DFT results

compound	space group	system	method	remark	result
monoclinic HfO2	P21/c	Mg on Hf's site next to Ti on Hf's site, net spin 0 μB at charge -2 and 1 μB at charge -3	HISS	the pair isn't bound at some charges; this method missed its lab check	transition level above valence band (-2/-3) 4.57 eV; transition level below conduction band (-2/-3) 2.00 eV
3R-InSe	-	silver interstitial	HSE06 + a hydrogenic model with r2SCAN's band mass	a lower state may be missing; less sure for a partly filled d or f shell; this method missed its lab check	transition level above valence band (+1/0) 1.13 eV; transition level below conduction band (+1/0) 0.02 eV
Mn_Mo with adjacent adsorbed H in monolayer 2H-MoTe2 without substrate	-	-	rev-vdW-DF2	the same atoms are lower as another defect; its spin or shape changed in this method; such values missed their lab check	transition level above valence band (+1/0) 0.19 eV; transition level below conduction band (+1/0) 0.92 eV; transition level relative to the vacuum level (+1/0) -4.89 eV; transition level above valence band (0/-1) 0.79 eV; transition level below conduction band (0/-1) 0.32 eV; transition level relative to the vacuum level (0/-1) -4.29 eV
HfSiO4	I41/amd	Al on Si's site next to Ti on Hf's site, in its lowest form at each charge	DFT-HSE06	not checked against measurements	transition level above valence band (+1/0) 0.31 eV; pressure coefficient of the transition level's height above the valence band (+1/0) -2 meV/GPa; pressure coefficient of the transition level's depth below the conduction band (+1/0) 27 meV/GPa
extra Ir atom in ordinary-density amorphous SiO2 built by bond switching	-	energetically preferred site of each cell, arithmetic mean over cells	PBEsol on r2SCAN geometries	not checked against measurements; the glass is a bond-switching model; inside a band	transition level above valence band (+3/+2) -1.06 eV
monoclinic Ga2O3	-	beryllium-chlorine pair (Be_{Ga}–Cl_{O}), most favourable atomic arrangement for each defect charge	DFT-r2SCAN	the spin is unsure; one charge would lose its carrier to a band; not checked against measurements	transition level above valence band (+2/+1) -0.85 eV; pressure coefficient of the transition level's height above the valence band (+2/+1) 0 meV/GPa; pressure coefficient of the transition level's depth below the conduction band (+2/+1) 45 meV/GPa
InAl3P4	P-43m	sodium substituting for indium, ordered alloy	DFT-HSE06	the host's gap may be too narrow	transition level above valence band (+1/0) 0.25 eV; transition level below conduction band (+1/0) 2.15 eV; transition level above valence band (0/-1) 0.68 eV; transition level below conduction band (0/-1) 1.72 eV; transition level above valence band (-1/-2) 1.09 eV; transition level below conduction band (-1/-2) 1.31 eV
Al7BN8	Cm	palladium substituting for aluminum, ordered alloy, Wyckoff position 4b, coordinated by 4 N at an average distance of 1.90 Å	r2SCAN with HSE06 band edges	less sure for a partly filled d or f shell; a charge may not be stable; the host's gap may be too narrow	transition level above valence band (+3/+2) 0.99 eV; transition level below conduction band (+3/+2) 4.10 eV; transition level above valence band (+2/+1) 1.21 eV; transition level below conduction band (+2/+1) 3.88 eV; transition level above valence band (+1/0) 1.43 eV; transition level below conduction band (+1/0) 3.66 eV